First-principles data

Q: What does RPBE//rev-vdW-DF2 give for the reaction Rh(MeCp)(chd)* → Rh(MeCp)* + chd* on Rh(211) precovered with 11.2 H per nm² (1.78 nm² cell, chd: 1,3-cyclohexadiene) (remark: DFT didn't follow the whole path; an earlier saddle may be higher; the clean surface's value is doubtful; it binds differently on the clean surface)?
A: The ΔE_TS relative to the clean surface (gas-phase reference for both) is 1.90 eV.

Q: What does RPBE//rev-vdW-DF2 give for Ru(CO)5* → Ru(CO)4* + CO* on NH-precovered Ru(0001) (7.5 NH/nm²) (surface cell area 1.59 nm²) (remark: the layer has a lower arrangement that the search missed; the top lies below the separated reactants or products)?
A: The ΔE_TS relative to the clean surface (gas-phase reference for both) is 0.57 eV.

Q: What does RPBE//rev-vdW-DF2 give for the surface step HCOOH* + Cl* → HCOO* + HCl* on an Ir(111) slab carrying 7.8 preadsorbed Cl atoms per nm² (surface cell area 1.03 nm²) (remark: the search may have missed a lower arrangement of the layer; it binds differently on the clean surface)?
A: The ΔE_TS relative to the clean surface (gas-phase reference for both) is 2.47 eV.

Q: What does optB88-vdW//rev-vdW-DF2 give for the reaction MoO2(acac)2* → MoO(acac)2* + O* on Mo(110) precovered with 4.6 H per nm² (1.75 nm² cell, acac: acetylacetonate) (remark: the same calculation in rev-vdW-DF2 missed its lab check on clean surfaces' barriers; it binds differently on the clean surface)?
A: The ΔE_TS relative to the clean surface (gas-phase reference for both) is 0.07 eV.